DFT results

crystal; space group; case; functional; result
As8Se3; R-3m; Cl substituting for Se (6-fold site), 1 in 12; rVV10; density of states within about 0.4 eV of the Fermi energy 0.226 states/eV per atom
Hg4ZnSe2Te3; R3m; (11-20) surface, 6.6 Å film; DFT (PBEsol); E_vac − E_CBM 4.23 eV
magnesium orthovanadate; #166; -; DFT (PBEsol); atomic volume 11.0 Å³/atom
Ruddlesden-Popper distrontium titanate(100) surface; #139; thickness t = 7.7 Å; r2SCAN meta-GGA; ionization potential 4.11 eV